DFT results

With DFT-r2SCAN, we obtain for MnHg15S16 (I-43m) a maximum local spin moment of 4.324 μ_B.

Calculations on NaVF4 (P21/c) with DFT-HSE06 yield a maximum local spin moment of 1.622 μ_B.